Simulation summary

| Compound | Space group | System | Functional | Result | measured |
|---|---|---|---|---|---|
| trigonal cadmium(II) sulfide | P3m1 | - | DFT-PBEsol | hole mass (harmonic mean over directions) 0.322 m_e | CdS (wurtzite, P63mc): hole mass 0.8 m_e |
| monoclinic Rb2LaInO4 | P2/m | on the lattice of Rb2LaYO4 | DFT-r2SCAN | hole mass (harmonic mean over directions) 1.635 m_e; shear modulus (Hill average) 33.69 GPa; Young's modulus (Hill average) 86.49 GPa; Poisson's ratio (Hill average) 0.284; longitudinal speed of sound in a polycrystal 4.502 km/s | - |